Calculations on interstitial hydrogen near the interface between amorphous HfO2 and monolayer WSe2 (0.4 Å on the monolayer WSe2 side of interface 2, bonded to 1 oxygen at charge +1 but to 2 hafnium at charge -1) with HISS (remark: one site in one model; shallow levels aren't counted) yield an equilibrium defect charge for any Fermi-level position within the band gap of monolayer WSe2 of 1 e.